DFT results

At the r²SCAN level, the 84 O atoms in amorphous mixed oxide of indium, gallium and zinc in the atomic proportions 1:1:4 (quenched sample no. 1, free of defects) (remark: not checked against measurements; a learned potential made the glass) shows a standard deviation over atoms of the initial-state O 1s shift of 0.31 eV, a lowest initial-state O 1s binding-energy shift (relative to their mean) of -0.95 eV and a highest initial-state O 1s binding-energy shift (relative to their mean) of 0.80 eV.
According to r²SCAN, the 96 O atoms in amorphous InGaZnO₄ with a low mass density of 4.75 g cm⁻³ (quenched sample no. 4, free of defects) (remark: not checked against measurements; a learned potential made the glass) has a standard deviation over atoms of the initial-state O 1s shift of 0.40 eV, a lowest initial-state O 1s binding-energy shift (relative to their mean) of -0.96 eV and a highest initial-state O 1s binding-energy shift (relative to their mean) of 0.94 eV.